First-principles data

Q: What does ωB97M-V//ωB97X-D3(BJ) give for the gas-phase dissociative ionization e⁻ + Si(SiCl3) → Si⁺ + SiCl3 + 2 e⁻ (remark: not checked against measurements)?
A: The Eth (thermochemical, 0 K) is 10.70 eV.

Q: What does CCSD(T) with measured sublimation enthalpies and rev-vdW-DF2's formation energy of the solid give for the gas-to-solid reaction forming one NbSi2(s) from NbI5(g) and 13/4 SiH3N(CH3)2(g), with 5/4 SiI4(g), 13/4 CH3NCH2(g) and 13/2 H2(g) as by-products?
A: The reaction enthalpy at 298 K is 1.51 eV.

Q: What does rev-vdW-DF2 give for an ordered monolayer of the phosphonic acid C11H25O3P (R-PO(OH)2 → RPO3H* + ½ H2, R = undecyl) on bare W(110) (4.04 molecules per nm², 2 per cell)?
A: The no. of gauche bonds in tails is 0 per cell, the average number of bonds anchoring the adsorbate to the surface is 3 per molecule and the average O–W bond length (molecule–surface) is 2.30 angstrom.

Task: estimate the optB88-vdW//rev-vdW-DF2 result for Ti(cyclo[CCHCHCHCH]) adsorbed on Al-terminated γ-TiAl(110) (remark: the same calculation in rev-vdW-DF2 missed its lab check).
Answer: formation energy E_f with respect to solid titanium and gaseous CH4 and H2 4.58 eV